{"formula": "TiO2 (anatase)", "case": "epitaxial (101) film at -3% misfit strain, C2/m symmetry, axes referred to the undistorted anatase cell", "xc": "PBEsol on r2SCAN+rVV10 geometries", "remark": "this method missed its lab check", "high-frequency dielectric constant along a": 6.49, "ion-clamped dielectric constant along b": 7.09, "ε∞ along c": 6.14}